Calculations on Ca3LaPd4 (Im-3m) with r2SCAN, quasi-harmonic to first order yield a mean linear thermal expansion coefficient at room temperature from r2SCAN of 18.3 ppm/K, a mode-averaged Grüneisen parameter at room temperature calculated with the r²SCAN functional of 1.92 and a r2SCAN thermal pressure coefficient at room temperature of 3.49 MPa/K.
With HSE06+D3, we obtain for rhombohedral CaMgAsI (R-3m) a total magnetic moment per atom of 0.00 μB/atom.
Calculations on tetragonal Rb2PtCl4F2 (I4/mmm) with r2SCAN+rVV10 yield a total magnetic moment per atom of 0.00 μB/atom.
With evGW0, we obtain for monoclinic Li2LaSiN3 (C2/m) a calculated band gap E_g of 3.12 eV.